According to LDA, CSi7 [P3m1] has a DOS within ~0.2 eV of E_F of 0.101 states/eV per atom.